Q: What does optB88-vdW//rev-vdW-DF2 give for the surface reaction CH2CCH(a) → CHCCH(a) + H(a) on the Si termination of hexagonal MoSi2(10-11) (remark: the same calculation in rev-vdW-DF2 missed its lab check)?
A: The activation barrier from the adsorbed reactant is 0.84 eV.

Q: What does rev-vdW-DF2 give for the loss of Cl from Al(CH3CH(CH2)CH3)2Cl* to form Al(CH3CH(CH2)CH3)2* + Cl* on the IrAl(110) facet with a mixed aluminum–iridium top layer (remark: the saddle has no imaginary mode on a rigid slab; the saddle is mainly another motion than the bond's breaking)?
A: The Al-Cl distance in the transition state (breaking bond) is 3.99 Å, the net Bader charge on the adsorbate in the transition state is 0.09 e and the zero-point correction to the forward barrier is 0.00 eV.

Q: What does rev-vdW-DF2 give for the MoSe2 (bottom)/MoSSe (top) bilayer with stacking sequence AbA BcB and S-Mo-Se planes in ascending order (registry given bottom first, anions in caps, strained to a shared lattice constant a) (remark: not checked against measurements)?
A: The valence band maximum relative to the vacuum above is -4.815 eV and the conduction band minimum relative to the vacuum above is -4.004 eV.

Q: What does HSE06 on r²SCAN geometries give for an O atom (bonded to 2 In, 1 Ga and 1 Zn; to 1 In, 1 Ga and 1 Zn without the defect; 3.44 Å from the defect) at an O vacancy holding one H (charge -1; as H on metal; the missing O was bonded to 2 In, 1 Ga and 1 Zn; nearest metals Ga at 1.8 Å, In at 1.9 Å, Zn at 2.6 Å, In at 3.0 Å and Ga at 3.6 Å) in amorphous multicomponent oxide with In, Ga and Zn cations in a mole ratio of 1:3:2 (remark: such values missed their lab check; a learned potential made the glass; it may ionize in a larger cell; metals trap two of the electrons, and in HSE06 such forms are almost never as stable as charge +1)?
A: The quadrupole coupling C_Q of ¹⁷O is 3.20 MHz.

Q: What does PBEsol ΔSCF on r²SCAN+rVV10 geometries give for a Si atom (bonded to H and 3 N) of intact adsorbed SiH(NMe2)3 on clean NiAl(110) (surface coverage 1.08 nm⁻²) (remark: its lab check passed, but had no case like this; at best metastable, as a reacted form is lower; the hole is probably overscreened in this small cell)?
A: The core-level Si 2p3/2 binding energy (from the Fermi level, calibrated to one measured line) is 102.05 eV.

Task: estimate the PBEsol ΔSCF on r²SCAN+rVV10 geometries result for a surface Ru atom (bonded to H and 9 Ru, and to Si of the adsorbate; 1.1 Å below the adsorbate-free surface's top heavy atom) beside reacted SiH2(NMe2)2 (split into C4H12N2Si (on O and Ru) and 2 × H (on Ru)) on (2×2)-O/Ru(0001) (0.25 ML, hcp hollow) (surface coverage 0.99 nm⁻²) (remark: its lab check passed, but had no case like this; other products may be lower).
Answer: core-level Ru 3d5/2 binding energy (from the Fermi level, calibrated to one measured line) 279.69 eV and core-level Ru 3d5/2 binding-energy shift (relative to the substrate's own line) -0.30 eV

Task: estimate the DD-PBE0 result for N occupying the oxygen site in amorphous 5:1:3 In-Ga-Zn oxide (oxygen site, original nearest neighbors: Zn 2.06 Å, In 2.09 Å, In 2.12 Å, In 2.46 Å) (remark: a learned potential made the glass; not checked against measurements, and a related check on crystals missed; one site in one model).
Answer: reaction energy of filling the O vacancy (negative if favourable) (from ½N2, charge 0 when empty and -1 when filled, Fermi level at the conduction band minimum) 0.81 eV

Task: estimate the HSE06//r²SCAN+rVV10 result for fluorinated α-Al2O3(0001) with 15.3 μ-F per nm², after adsorbing 4.4 HF/nm² (cell area 1.37 nm²) (remark: a rebuilt layer, which a real surface needn't reach).
Answer: highest occupied level of the slab (relative to vacuum) -9.21 eV and lowest unoccupied level of the slab (relative to vacuum) -1.34 eV

Q: What does r2SCAN give for the titanium ruthenium phosphide TiRuP (P-62m) (after r2SCAN structural relaxation)?
A: The product ρλ of resistivity and mean free path (constant mean free path, along a) is 27.2 ×10⁻¹⁶ Ω m², the product ρλ of resistivity and mean free path (constant mean free path, along c) is 7.76 ×10⁻¹⁶ Ω m² and the product ρλ of resistivity and mean free path (constant mean free path, from the conductivity's mean over directions) is 14.8 ×10⁻¹⁶ Ω m².

Task: estimate the r2SCAN result for cleavage through a sheet of Au on Al sites in the (111) plane of Al (Fm-3m) (3.63 Au per nm² or 1 per 4 primitive cells of the plane, neutral cell, cut between atomic planes 2.30 Å apart, with Au in the crystal before cleaving).
Answer: Bader charge of Au -2.32 e, shortest Au-Al distance 2.824 Å and expansion normal to the sheet 0.01 Å

Q: What does PBEsol on r²SCAN+rVV10 geometries give for a free-standing (100) film of 3 cation layers cut from brookite (Pbca) TiO2 (indexed on a 9.2 × 5.4 × 5.1 Å cell, bare) (remark: not checked against measurements; these methods wrongly put other TiO2 phases below rutile)?
A: The energy relative to the bulk rutile (P42/mnm) phase is 532.9 meV per cation and the energy of the crystal that it was cut from relative to the bulk rutile (P42/mnm) phase is -41.9 meV per cation.

Q: What does LAK on r²SCAN geometries give for an O atom (bonded to 2 In and 1 Zn; to 2 In and 2 Zn without the defect; 1.92 Å from the defect) at interstitial H (charge +1; as a hydroxyl; nearest metals Zn at 2.6 Å, Zn at 2.6 Å, In at 2.8 Å, In at 2.9 Å and Ga at 3.2 Å) in low-density a-InGaZnO4 (ρ = 5.24 g/cm³) (remark: such values missed their lab check; a learned potential made the glass)?
A: The quadrupole coupling C_Q of ¹⁷O is 2.52 MHz.